Simulation summary

[r2SCAN+rVV10] vitreous La2O3, reaction La-O + H2O → La-OH + H-O of one molecule with one La-O bond, reacting bond 2.39 Å, picked for a low product, attacked La CN(O) = 6, leaving O CN(La) = 3, angles to the bond 105°/106°, in the product (remark: a learned potential made the glass; other bonds change too; the molecule falls apart with no barrier; the attacked bond doesn't fully break): separation between the La under attack and the departing O = 2.65 Å, distance of the molecule's oxygen atom from the attacked lanthanum atom = 2.61 Å, distance of the transferred hydrogen atom from the molecule's oxygen atom = 2.56 Å, d(O_leaving–H_transferred) = 0.99 Å
[r2SCAN+rVV10] vitreous La2Hf2O7, reaction La-O + NH3 → La-NH2 + H-O of one molecule with one La-O bond, single 2.43 Å bond chosen for a low TS, attacked La in LaO_5 coordination, leaving O in OHf_1La_2 coordination with angles of 118° and 129° to the bond, in the product (remark: a learned potential made the glass; other bonds change too; the attacked bond doesn't fully break): separation between the La under attack and the departing O = 2.68 Å, distance of the molecule's nitrogen atom from the attacked lanthanum atom = 2.69 Å, distance of the transferred hydrogen atom from the molecule's nitrogen atom = 2.14 Å, d(O_leaving–H_transferred) = 0.98 Å